formula; case; method; remark; result
an isolated pair of neutral Li and Ca atoms; lowest electronic state found, spin-unrestricted; scalar-relativistic LDA; unlike r2SCAN's; "net number of unpaired spins (0.7 Å apart) 1; net number of unpaired spins (1.1 Å apart) 1; net number of unpaired spins (1.2 Å apart) 1; net number of unpaired spins (1.3 Å apart) 1; net number of unpaired spins (1.4 Å apart) 1; net number of unpaired spins (1.5 Å apart) 1"
reaction Al(CH3CH(CH2)CH3)(EtCp)* → Al(EtCp)* + CH3CH(CH2)CH3* on Al/Co-terminated CoAl(110); -; harmonic transition-state theory on optB88-vdW//rev-vdW-DF2; "the same calculation in rev-vdW-DF2 missed its lab check on barriers; the program warned about an electronic state"; "log10 of the forward rate constant in s⁻¹ (200 °C) 1.9; log10 of the forward rate constant in s⁻¹ (300 °C) 3.6; log10 of the forward rate constant in s⁻¹ (400 °C) 4.9"
isolated Sb atom adsorbed on the bare Ta termination of θ-TaN(0001); -; rev-vdW-DF2; -; "distance to the nearest Ta atom (at its lowest site) 2.83 Å; height above the clean surface's outermost atom (at its lowest site) 2.24 Å; Bader charge (at its lowest site) -0.53 e; magnitude of its Hirshfeld spin moment (at its lowest site) 0.00 μB"
gaseous Mo(C16H20)H2 (C16H20 has SMILES CC(C)(c1ccc[cH-]1)C(C)(C)c1ccc[cH-]1); from the crystal with space group C2/c, 4 formula units per primitive cell; rev-vdW-DF2; -; "dipole moment 2.50 D; mean Mo-C bond length 2.281 Å"
conversion of Al(CH3CH(CH2)CH3)* + H* to Al* + CH3CH(CH3)CH3* over NiAl(110) (Al/Ni-terminated); -; harmonic transition-state theory on optB88-vdW//rev-vdW-DF2; the same calculation in rev-vdW-DF2 missed its lab check on barriers; "log10 of the forward rate constant in s⁻¹ (200 °C, per site at unit coverages) -5.4; log10 of the forward rate constant in s⁻¹ (300 °C, per site at unit coverages) -2.1; log10 of the forward rate constant in s⁻¹ (400 °C, per site at unit coverages) 0.2; log10 of the backward rate constant in s⁻¹ (300 °C, per site at unit coverages) 1.8"
an isolated pair of neutral Sr and Lu atoms; lowest electronic state found, relative to the separate atoms; scalar-relativistic CCSD(T); "not checked against measurements; less sure, as one determinant describes the pair poorly"; "interaction energy (0.5 Å apart) 3171.5 eV; interaction energy (2.2 Å apart) 3.629 eV; interaction energy (2.4 Å apart) 2.093 eV; interaction energy (2.6 Å apart) 1.151 eV; interaction energy (2.8 Å apart) 0.583 eV; interaction energy (3 Å apart) 0.289 eV"
dipolar dissociation (DD) channel e⁻ + NbCl4(NCO) → [NCO]⁻ + [NbCl4]⁺ + e⁻ (gas phase); -; r2SCAN-D4//ωB97X-D3(BJ); not checked against measurements; thermochemical threshold energy at 0 K 7.55 eV
amorphous TaC with one Ta atom replaced by Ti; site average; RPBE on r2SCAN geometries; "not checked against measurements; a learned potential made the glass; sites were chosen for an easy hop of the host's atom"; "binding energy to a neighbouring Ta vacancy (positive if they attract) -0.06 eV; barrier to hop into a neighbouring Ta vacancy 0.88 eV; activation energy of the vacancy hop relative to Ta's own (barrier difference less binding) -0.44 eV"
YO + F channel of gas-phase YOF dissociation; -; r2SCAN-D4//ωB97X-D3(BJ); not checked against measurements; bond dissociation energy at 0 K 5.97 eV
tetragonal (P42/nmc) ZrO2 with Ni on 6.25% of the cation sites and compensating vacancies on 3.12% of the O sites; stress-free, one quasi-random Zr30Ni2O62 cell; r2SCAN+rVV10; not checked against measurements; "Hill bulk modulus 168 GPa; Hill shear modulus 66 GPa"
Si0.5Ge0.5(100)-(2×1), with one Cl on each dimer atom; reaction SiHCl3 → SiHCl2* + Cl* (opening one of the surface's Si-Ge bonds), 1.22 nm² cell; HSE06-D3(BJ)//r2SCAN+rVV10; "not checked against measurements; one random arrangement of the alloy"; reaction energy (from the separated reactants to the adsorbed products) 1.15 eV
non-crystalline In-Ga oxide of metal composition In:Ga = 1:5; O atom (bonded to 2 In and 2 Ga at 1.96 to 2.24 Å), melt-quench model no. 2, without defects; r²SCAN; "such values missed their lab check; a learned potential made the glass"; "quadrupole coupling C_Q of ¹⁷O -3.06 MHz; field-gradient asymmetry η 0.64"